[PBE] Al3Ga3Sb2As4 [No. 7], superlattice period 2 + 2: mean interatomic distance between gallium and its 4 nearest neighbouring atoms = 2.563 angstrom, mean interatomic distance between aluminum and its 4 nearest neighbouring atoms = 2.558 angstrom
[PBEsol] In2AlGaSb2As2 [No. 6], superlattice period 1 + 1: mean interatomic distance between gallium and its 4 nearest neighbouring atoms = 2.600 angstrom, mean interatomic distance between aluminum and its 4 nearest neighbouring atoms = 2.609 angstrom
[PBEsol] InGaAlAs3 [Pc], 2 + 2 superlattice: mean interatomic distance between gallium and its 4 nearest neighbouring atoms = 2.467 angstrom, mean interatomic distance between indium and its 4 nearest neighbouring atoms = 2.605 angstrom
[PBEsol] In4AlGaN6 [No. 7], superlattice period 2 + 2: mean interatomic distance between gallium and its 4 nearest neighbouring atoms = 2.032 angstrom, mean interatomic distance between aluminum and its 4 nearest neighbouring atoms = 1.969 angstrom